Relaxed structures from a DFT study of the gas-phase oxidative addition Mo(CH2CHCH2)Cp(CO) + CH4 → MoH(CH2CHCH2)(CH3)Cp(CO)

They can include metastable forms and fragments. Learned potentials proposed many of the starting structures.

A free molecule (10 C, 14 H, 1 Mo and 1 O atoms, singlet), relaxed in ωB97X-D3(BJ):
26
pbc="F F F"
Mo 0.188 0.244 0.109
C -0.982 0.675 2.024
H -0.729 1.537 2.646
H -2.042 0.6 1.765
C -0.263 -0.535 2.199
H 0.601 -0.607 2.865
C -0.588 -1.562 1.297
H -0.029 -2.498 1.31
H -1.628 -1.641 0.963
C 1.619 -1.443 -0.323
H 2.402 -1.129 -1.032
H 1.054 -2.27 -0.778
H 2.114 -1.837 0.577
C -1.383 -0.309 -1.593
H -1.977 -1.222 -1.577
C -0.094 -0.162 -2.178
H 0.463 -0.945 -2.689
C 0.343 1.178 -1.998
H 1.271 1.611 -2.367
C -0.687 1.859 -1.281
H -0.682 2.912 -1.003
C -1.752 0.942 -1.04
H -2.686 1.168 -0.527
C 1.959 0.7 0.758
O 3.025 0.995 1.089
H 0.482 1.74 0.785

The reactants' complex (10 C, 14 H, 1 Mo and 1 O atoms, singlet), relaxed in ωB97X-D3(BJ):
26
pbc="F F F"
Mo 0.089 0.19 -0.009
C -0.938 -0.806 1.724
H -0.657 -1.818 2.034
H -2.013 -0.658 1.57
C -0.17 0.298 2.179
H 0.712 0.182 2.817
C -0.566 1.557 1.613
H 0.021 2.446 1.865
H -1.643 1.747 1.542
C -1.627 1.149 -1.202
H -2.36 1.811 -0.744
C -0.359 1.546 -1.734
H 0.02 2.566 -1.785
C 0.277 0.376 -2.271
H 1.224 0.341 -2.808
C -0.608 -0.722 -2.047
H -0.414 -1.76 -2.319
C -1.784 -0.246 -1.412
H -2.639 -0.85 -1.114
C 1.798 1.083 0.308
O 2.792 1.652 0.46
C 1.791 -1.989 0.267
H 0.714 -1.742 0.061
H 1.731 -3.073 0.446
H 2.425 -1.782 -0.602
H 2.185 -1.496 1.161
